First-principles data

According to r2SCAN ΔSCF on r2SCAN+rVV10 geometries, an O atom (bonded to H and C) of intact adsorbed HCOOH on dried amorphous SiO2, with strained, exposed Si and 1.4 free OH per nm² (coverage 0.69 per nm²) (remark: not checked against measurements; one small patch, and a learned potential made the glass; the surface is metastable, as it has a lower form; at best metastable, as a reacted form is lower) has an initial-state part of the O 1s shift (relative to O bonded to H and C in gaseous HCOOH) of 2.77 eV.
At the r²SCAN level, Zr on Ta's site in amorphous Ta36Si14N50 (mean over sites) (remark: a learned potential made the glass) shows a Bader charge of Zr of 1.99 e, a Bader volume of Zr of 11.3 Å³, a magnetic moment of Zr of 0.1 μB and a distance from Zr to its nearest atom of 2.09 Å.
According to DD-r2SCAN, Ir on Ga's site in wurtzite GaN (space group P63mc) (net spin 2 μB at charge 0 and 3 μB at charge -1) has a mass-weighted displacement ΔQ between the charge states (0/-1) of 2.64 amu^½ Å and a largest displacement of an atom between the charge states (0/-1) of 0.22 Å.
At the r²SCAN level, hydrogen trapped by the titanium vacancy in orthorhombic titanium disilicide (space group Fddd) (H next to 2 Si and 1 Ti) shows a shortest H-Si distance of 1.71 Å, a shortest H-Ti distance of 1.85 Å, a distance of H from the nearest ideal Si site (an occupied one) of 1.54 Å and a distance of H from the nearest vacated Ti site of 1.7 Å.
According to HSE06, Sb on C's site in B4C (space group Cm) (on the 2a site with 6 B neighbours at a mean 1.74 Å) (remark: the host's gap may be too narrow; this method missed its lab check) has a transition level above valence band (+1/-1) of 2.89 eV and a transition level below conduction band (+1/-1) of 0.90 eV.
According to transition-state theory on HSE06-D3(BJ)//r2SCAN+rVV10, the reaction SiHCl3(g) → SiHCl2* + Cl* (dissociative adsorption; the two halves go to the two atoms of one dimer) at whichever two nearby dimer atoms give the lowest path (bare Ge and bare Ge) on clean germanium (001) 2×1 surface under an equibiaxial in-plane strain of −3.0% (2.41 nm² cell) (remark: r2SCAN+rVV10 missed its lab check on barriers) has a log10 of the rate of crossing the barrier in s⁻¹ (from the gas at 1 Torr, per free site, 300 °C) of 1.5, a log10 of the rate of crossing the barrier in s⁻¹ (from the gas at 1 Torr, per free site, 400 °C) of 1.4, a log10 of the rate of crossing the barrier in s⁻¹ (from the gas at 1 Torr, per free site, 500 °C) of 1.4, a log10 of the rate constant of crossing the barrier in s⁻¹ (from the adsorbed state, 300 °C) of 8.2, a log10 of the rate constant of crossing the barrier in s⁻¹ (from the adsorbed state, 400 °C) of 8.7 and a log10 of the rate constant of crossing the barrier in s⁻¹ (from the adsorbed state, 500 °C) of 9.1.
At the r²SCAN level, a Ga atom (neighbours O at 1.82, 1.82 and 1.83 Å; nearest metal Ga at 2.90 Å; 1.79 Å from the defect) at an O vacancy (charge +1; the missing O was bonded to 2 Ga and 1 Zn; nearest metals Ga at 1.8 Å, Ga at 2.0 Å, Zn at 2.6 Å, Zn at 3.0 Å and Zn at 3.4 Å) in amorphous gallium-zinc oxide (1:5 Ga:Zn) (remark: a learned potential made the glass; this form is never the stable one in HSE06) shows a net s spin on the atom (in its PAW sphere) of 0.030 electrons, a net p spin on the atom (in its PAW sphere) of 0.061 electrons and a net d spin on the atom (in its PAW sphere) of 0.016 electrons.
According to r²SCAN, an In atom (bonded to 6 O; 2.57 Å from the defect) at interstitial H (charge -1; as a hydroxyl; nearest metals Zn at 2.3 Å, In at 2.6 Å, In at 2.7 Å, In at 3.0 Å and In at 3.0 Å) in amorphous indium gallium zinc oxide with an atomic ratio of In:Ga:Zn = 2:1:1 (remark: not checked against measurements; a learned potential made the glass; it may ionize in a larger cell; metals trap two of the electrons, and in HSE06 such forms are almost never as stable as charge +1; without the cell's charged background, about 0.2 eV higher per unit of positive charge; with the core hole its sign may differ) has an initial-state In 1s binding-energy shift (relative to its element's mean in the defect-free film) of -0.07 eV and an initial-state In 1s binding-energy shift (relative to the same atom without the defect) of 0.21 eV.
According to optB88-vdW//r2SCAN+rVV10, the reaction O-H* + Hf(NMe2)4 → O-Hf(NMe2)3* + HNMe2 (Hf(NMe2)4 = tetrakis(dimethylamido)hafnium) at a full inhibitor layer of acetylacetone (enol) (bound by Hacac + OH* → C5H7O2* + H2O; 3.1 per nm²) on amorphous Ta₂O₅ with 4.7 OH per 100 Å² of surface (1.27 nm² cell) (remark: not checked against measurements; one patch of a glass that a learned potential made; the separated products may be too high; the slab has a lower form) has a reaction energy (from the separated reactants to the separated products) of -1.81 eV.
According to transition-state theory on ωB97M-V//r2SCAN+rVV10, the reaction Mg(C5H5)2(g) → MgC5H5* + C5H5* (dissociative adsorption; MgC5H5 goes to the In atom and C5H5 to the P atom) at two top atoms that surface each other across a trough (bare In and bare P) on clean InP(110) (1.47 nm² cell) (remark: r2SCAN+rVV10 missed its lab check on barriers; a lower path may exist) has a log10 of the rate constant of crossing the barrier in s⁻¹ (from an intermediate, 400 °C) of -1.1, a log10 of the rate constant of crossing the barrier in s⁻¹ (from an intermediate, 550 °C) of 1.3 and a log10 of the rate constant of crossing the barrier in s⁻¹ (from an intermediate, 700 °C) of 2.9.
According to scalar-relativistic r2SCAN, an isolated pair of neutral Ar and Tl atoms (lowest electronic state found, head-on collision, by centre-of-mass energy) (remark: not checked against measurements; lacks spin-orbit coupling, which matters here) has a distance of closest approach (at 1 eV) of 2.425 Å, a distance of closest approach (at 3 eV) of 2.122 Å, a distance of closest approach (at 10 eV) of 1.776 Å, a distance of closest approach (at 30 eV) of 1.464 Å and a distance of closest approach (at 100 eV) of 1.138 Å.
According to HSE06 on r2SCAN geometries, the C vacancy at the C core of the basal 30° Shockley partial in SiC (space group P63mc) (4H polytype, Burgers vector 1/3⟨1-100⟩, line along ⟨11-20⟩, glide plane (0001), core structure: glide set, with its core atoms paired along the line, one defect per 12.3 Å of line) (remark: not checked against measurements) has a transition level above the bulk valence band (-1/-2, in the bulk) of 2.74 eV.
According to r²SCAN, a vacancy of Zr in HfZrO4 (space group Pc) (net spin 0 μB at charge -2 and 1 μB at charge -3, in a metastable form at charge -3) (remark: one charge is never the lowest (negative U); one vibration describes it poorly; such values missed their lab check) has an effective phonon energy (charge -2, along the -2/-3 configuration coordinate) of 79 meV and an effective phonon energy (charge -3, along the -2/-3 configuration coordinate) of 45 meV.
According to RPBE-D3//r2SCAN+rVV10, atomic Cl adsorbed on bare zinc-blende ZnS(110) (coverage 0.82 per nm²) (remark: the same calculation in r2SCAN+rVV10 missed its lab check; the gap nearly closes, so it's sensitive to the cell and method) has an adsorption energy (negative if bound) of -1.37 eV and an adsorption energy (against half a free Cl2 molecule) of -0.08 eV.
At the r²SCAN level, vanadium (V, which isn't a vacancy) on Sn's site in rutile SnO2 (space group P42/mnm) (charge +1) (remark: such values missed their lab check, which had only other elements) shows an initial-state Sn 3d binding-energy shift from the perfect crystal (mean over 2 atoms 3.2 Å from the defect's centre) of 0.61 eV and an initial-state Sn 3d binding-energy shift from the perfect crystal (mean over 3 atoms 3.7 Å from the defect's centre) of 0.32 eV.
At the HSE06 on r2SCAN geometries level, a Ga atom (bonded to 4 O; 3.86 Å from the defect) at an O vacancy holding two H (charge +2; as one H on metal and a hydroxyl; the missing O was bonded to 1 In, 1 Ga and 1 Zn; nearest metals Ga at 2.1 Å, Zn at 2.5 Å, In at 2.7 Å, Zn at 3.3 Å and Ga at 3.5 Å) in amorphous indium gallium zinc oxide with an atomic ratio of In:Ga:Zn = 1:3:6 (remark: such values missed their lab check; a learned potential made the glass) shows a quadrupole coupling C_Q of ⁷¹Ga of -19.3 MHz.
At the r²SCAN level, an O atom (of a hydroxyl; neighbours Zn at 2.08 Å (which has 4 O), In at 2.24 Å (6 O), In at 2.24 Å (5 O); H at 0.971 Å; 0.97 Å from the defect) at interstitial H (charge -1; as a hydroxyl; nearest metals Zn at 2.4 Å, Zn at 2.4 Å, In at 2.6 Å, In at 2.7 Å and In at 2.9 Å) in amorphous indium gallium zinc oxide with an atomic ratio of In:Ga:Zn = 3:1:2 (remark: not checked against measurements; a learned potential made the glass; the structure isn't a minimum in HSE06; it may ionize in a larger cell; metals trap two of the electrons, and in HSE06 such forms are almost never as stable as charge +1; includes a lasting rearrangement of the glass; without the cell's charged background, about 0.2 eV higher per unit of positive charge; with the core hole its sign may differ) shows an initial-state O 1s binding-energy shift (relative to its element's mean in the defect-free film) of 0.91 eV and an initial-state O 1s binding-energy shift (relative to the same atom without the defect) of 0.79 eV.
At the HSE06 ΔSCF on r2SCAN geometries level, the Al(Ga) defect in monoclinic IGZO (space group P2/m) (Ga and Zn ordered in rows, charge 0, atom: Zn with 5 O at 1.97 to 2.38 Å, 3.2 Å from the defect) (remark: such values missed their lab check, which had only other elements) shows a core-level Zn 2p binding-energy shift (relative to the perfect crystal) of 0.05 eV.
According to r2SCAN+rVV10, silicon-doped wurtzite Al₀.₇₅Sc₀.₂₅N (6.25% of the cation sites) with 2.08% compensating cation vacancies ((0001) film at +2% biaxial strain, one quasi-random Al32Sc12Si3N48 cell) has a density of 3.288 g/cm³, an effective polar phonon frequency (perpendicular to c) of 594 cm-1 and an effective polar phonon frequency (along c) of 476 cm-1.
At the transition-state theory on r2SCAN+rVV10 level, the reaction MoOCl4 → MoCl4* + O* at a full inhibitor layer of aniline (bound by aniline → C6H6N* + ½ H2; 2.6 per nm²) on bare Mo(110) (1.54 nm² cell, gas at 10 Pa) (remark: not checked against measurements; each molecule is taken to wait as the bound ion; from a constrained structure, not a true saddle; with estimated vibrations) shows a log10 of the reverse rate constant in s⁻¹ (400 °C) of 3.1.
According to rev-vdW-DF2, an ordered monolayer of the carboxylic acid C5H10O2 (R-COOH → RCOO* + H*, R = butyl, H* on a surface anion) on bare m-ZrO₂(1̄11) surface (4.51 molecules per nm², 2 per cell) (remark: this kind of calculation missed its lab check; such changes were mostly too negative) has a change in work function on coating (the step in the vacuum level, with no band bending) of -0.96 eV.
At the HSE06 ΔSCF level, an O atom (bonded to 1 Ga at 1.81 Å, 1 Zn at 1.87 Å and 1 In at 2.15 Å; 4.9 Å from the defect's centre; 1.8 Å into the amorphous In3GaZn2O8 from the interface) at an O vacancy (charge 0; 0.1 Å into the amorphous In3GaZn2O8 from the interface) in a stack of a-Al₂O₃/a-In₃GaZn₂O₈ stack (remark: atoms' shifts narrowly missed their lab check; one small model of the interface; not converged with the cell's size) shows a core-level O 1s binding-energy shift (relative to the same atom without the defect) of -0.27 eV.
At the rev-vdW-DF2 level, RuCl₂(CO)₂* dissociation to RuCl₂(CO)* + CO* on RuAl(100)-Al (remark: this method puts whole depositions too far uphill) shows a reaction energy (each species adsorbed separately) of 0.82 eV.
According to transition-state theory on ωB97M(2)//PBE0-D3(BJ), the gas-phase reaction BMe2(NMe2) → BHMe2 + MeN=CH2 (remark: not checked against measurements) has a log10 of the high-pressure rate constant in s⁻¹ (200 °C) of -14.7, a log10 of the high-pressure rate constant in s⁻¹ (300 °C) of -9.8 and a log10 of the high-pressure rate constant in s⁻¹ (400 °C) of -6.4.
At the CCSD(T)//ωB97X-D3(BJ) level, the gas-phase reaction e + WS₃ → WS₂ + S⁺ + 2e (remark: not checked against measurements; some of this molecule's thresholds have a large triples correction; a ground state's spin is unsure) shows a thermochemical threshold energy at 0 K of 15.07 eV.
According to rev-vdW-DF2//r2SCAN+rVV10, the reaction Hf(NO3)4 → HfN4O12* (with its ring open) at a full inhibitor layer of butanethiol (bound by BuSH → C4H9* + S* + ½ H2; 2.7 per nm²), less one molecule per cell, on clean W(110) (1.48 nm² cell) (remark: not checked against measurements) has a reaction energy (from the separated reactants to the adsorbed products) of -5.61 eV.
According to HSE06 on r2SCAN geometries, a Zn atom (bonded to 4 O; 3.94 Å from the defect) at interstitial H (charge -1; as a hydroxyl; nearest metals In at 2.5 Å, In at 2.6 Å, In at 2.8 Å, Zn at 2.8 Å and Ga at 3.0 Å) in amorphous indium gallium zinc oxide with an atomic ratio of In:Ga:Zn = 1:1:2 (remark: such values missed their lab check; a learned potential made the glass; metals trap two of the electrons, and in HSE06 such forms are almost never as stable as charge +1; includes a lasting rearrangement of the glass) has a quadrupole coupling C_Q of ⁶⁷Zn of 28.4 MHz.
According to r²SCAN, a self-supporting film (orientation (100), thickness 0.83 nm) of orthorhombic iridium monosilicide (space group Pnma) (9 atomic layers, both faces Si-terminated and cut 1.00 Å above the next Ir layer, 300 K, current along [001]) (remark: not checked against measurements) has a ballistic conductance per width of 5.90 G₀/nm, a ballistic conductance per cross-sectional area of 0.549 ×10¹⁵ S/m², a ratio to the bulk's ballistic conductance per area of 1.73 and a ratio to the bulk's conductivity (at the same constant relaxation time) of 1.62.
At the r2SCAN+rVV10 level, Pd_5 supported on the 0.25 ML (2×2) phase of hcp-bound O on Ru(0001) (lowest form found, unreacted with the surface) (remark: this method missed its lab check; a larger cell may hold a lower, longer shape; rests on an intact structure that is metastable against reacting with the surface; the slab's magnetism may be an artefact; this method wrongly makes the bulk metal magnetic) shows an energy per atom relative to the bulk metal of 0.52 eV.
According to r²SCAN, a Ga atom (neighbours O at 1.85, 1.86 and 1.87 Å; H at 1.67 Å; nearest metal Zn at 3.08 Å; 1.67 Å from the defect) at an O vacancy holding one H (charge -1; as H on metal; the missing O was bonded to 2 Ga and 1 Zn; nearest metals Zn at 1.7 Å, Ga at 1.8 Å, Ga at 2.6 Å, Zn at 2.9 Å and In at 3.2 Å) in amorphous indium gallium zinc oxide with an atomic ratio of In:Ga:Zn = 2:1:2 (remark: not checked against measurements; a learned potential made the glass; it may ionize in a larger cell; metals trap two of the electrons, and in HSE06 such forms are almost never as stable as charge +1; includes a lasting rearrangement of the glass; without the cell's charged background, about 0.2 eV higher per unit of positive charge; with the core hole its sign may differ) has an initial-state Ga 1s binding-energy shift (relative to its element's mean in the defect-free film) of 0.44 eV and an initial-state Ga 1s binding-energy shift (relative to the same atom without the defect) of 0.49 eV.
At the r²SCAN level, the Znᵢ defect in cuprite (cuprous oxide) (remark: the guest may have taken a host atom's site) shows a Bader charge of the Zn atom (defect charge +2) of 0.92 e.
According to optB88-vdW//rev-vdW-DF2, the reaction CO* → C* + O* on Al/Ni-terminated NiAl(110) precovered with 8.5 CO per nm² (0.94 nm² cell) (remark: not checked against measurements; the surface itself rearranges) has a reaction energy (each species adsorbed separately) of -0.26 eV.